| compound | system | functional | remark | log10 of the net rate per site in s⁻¹, ignoring competing reactions (150 °C) | log10 of the net rate per site in s⁻¹, ignoring competing reactions (250 °C) | log10 of the net rate per site in s⁻¹, ignoring competing reactions (350 °C) |
|---|---|---|---|---|---|---|
| OH-terminated amorphous SiO₂ (4.1 OH nm⁻²) | reaction [C2H3O2]* + Ru(EtCp)(NC4H4) → EtCp* + [C2H3O2]Ru(NC4H4) (Ru(EtCp)(NC4H4) = (ethylcyclopentadienyl)(pyrrolyl)ruthenium) at a full inhibitor layer of acetic acid (bound by AcOH + OH* → C2H3O2* + H2O; 3.4 per nm²), 1.45 nm² cell, gas at 10 Pa | transition-state theory on ωB97M-V//r²SCAN+rVV10 | not checked against measurements; a higher saddle may lie on the way; from a constrained structure, not a true saddle; one patch of a glass that a learned potential made; the by-product is still bonded; the slab has a lower form; with estimated vibrations | -29.8 | -23.6 | -19.5 |